Simulation summary

transition-state theory on r2SCAN-D4//PBE0-D3(BJ) with Lindemann falloff gives the gas-phase reaction cyclo[CH(SiCl3)CHCHCHCH] → cyclo[C(SiCl2)CHCHCHCH] + HCl (remark: the same calculation in ωB97M-V missed its lab check on main-group rates; the saddle lies below the separated products) a log10 of the rate constant in s⁻¹ (300 °C, in 100 Pa of N2) of -11.4.
transition-state theory on PBE0-D3(BJ) with Lindemann falloff predicts that the gas-phase reaction SiH3I → SiHI + H2 (remark: the same calculation in ωB97M-V missed its lab check on main-group rates) has a log10 of the rate constant in s⁻¹ (300 °C, in 100 Pa of N2) of -8.9.
transition-state theory on r2SCAN+rVV10 predicts that the reaction P=O + H2O → P(OH)-OH of one molecule with one P=O bond in Si28B6P4O75 model of BPSG with three B and two P for every 14 Si (for one 1.45 Å bond taken as typical, with the attacked P fourfold coordinated by O at 1.45, 1.56, 1.57 and 1.61 Å and the doubly bonded O 1-fold coordinated by P) (remark: not checked against measurements; the glass is a bond-switching model; may be several orders of magnitude too high; no tunnelling or back reaction) has a log10 of the rate constant in s⁻¹ (once the molecule is beside the bond, 25 °C) of -11.2 and a log10 of the rate per bond in s⁻¹ (in equilibrium with the gas at 1 bar, 25 °C) of -11.2.
transition-state theory on r2SCAN+rVV10 gives the reaction Si-O + H2O → Si-OH + H-O of one molecule with one Si-O bond in amorphous Si2N2O (at one 1.64 Å bond picked as typical, with the attacked Si bonded to 1 O and 3 N, and the leaving O to 2 Si at an angle of 114° to the bond) (remark: not checked against measurements; a learned potential made the glass; other bonds change too; may be several orders of magnitude too high; includes the molecule's move from another atom, where it may react more easily; the attacked bond doesn't fully break; no tunnelling or back reaction) a log10 of the rate constant in s⁻¹ (once the molecule is beside the bond, 25 °C) of -21.3.